Computed values

| Compound | Space group | Functional | Remark | Electron band mass [m_0] |
|---|---|---|---|---|
| LaAg3AuIn | R3m | HSE | doubtful: the gap is so narrow that the bands may be inverted | 0.10 |
| Cd2As2O7 | C2/c | r²SCAN | - | 0.30 |
| Mg3Hg2ZnS6 | P3m1 | HISS+SOC | - | 0.24 |
| SrMgO₄ | C2, No. 5 | r2SCAN+D3(BJ)-ATM | - | 1.50 |
| CaPbF₆ | R3̄, No. 148 | r²SCAN | - | 1.04 |
| In₂Al₃As₂Sb₃ | R3m, No. 160 | r2SCAN+D4 | - | 0.06 |
| ScBi2S4Br | C2/m | BEEF-vdW | - | 0.35 |
| Li₂InGaSe₄ | I4̄2m, No. 121 | LDA | - | 0.15 |
| W₂Mo₂Te₃S₃Se₂ | Pm, No. 6 | rVV10 | doubtful: it relaxed to a cell whose proportions differ from the given one's by over 8% | 0.67 |
| Sr₃PbSe₄ | Pmmm, No. 47 | r²SCAN | doubtful | 0.22 |
| Sr₆Ca₂N₄Se | R3m, No. 160 | GGA-PBEsol | doubtful: the gap is so narrow that the bands may be inverted | 0.85 |
| AgCuF₆ | R3̄, No. 148 | HISS | - | 3.15 |
| BaMg₂S₃ | P3̄m1, No. 164 | GLLB-SC | - | 0.52 |
| FeAs₂O | Pmc2₁, No. 26 | r2SCAN+rVV10 | - | 0.51 |
| Na₂TeBr₃Cl₃ | Cm, No. 8 | HSE12 | - | 1.11 |
| Ca₂Y₂AgAuSe₂Te₄ | Amm2, No. 38 | HSE | - | 0.74 |